Simulation summary

| Compound | Symmetry | Theory | Density [g/cm³] | Energy above competing phases [meV/atom] | Cohesive energy [eV/atom] | States at Fermi level [per eV per atom] |
|---|---|---|---|---|---|---|
| Fe4ThY | F-43m | r²SCAN | 8.92 | 78 | 4.72 | 0.94 |
| Zn26Sr40Ba9 | P2/m | r²SCAN | 3.41 | 13 | 1.84 | 0.84 |